crystal  system  functional  ²⁷Al C_Q [MHz]  Voronoi atomic spin population ρ [electrons]
corundum (Al2O3)  Mg_Al-N_O associate, charge -1, spin 1/2, about C1 symmetry, nucleus: Al with 1 N at 1.86 Å and 5 O at 1.86 to 2.01 Å, 1.86 Å from the atom with the most spin  r2SCAN on HSE06 geometries  -9.13  -0.002
wurtzite AlN  Tc_Al, charge -1, spin 5/2, about C3v symmetry, nucleus: Al with 4 N at 1.84 to 1.91 Å, 3.12 Å from the atom with the most spin, mean of 6 alike  DD-PBE0 on HSE06 geometries  -4.36  0.031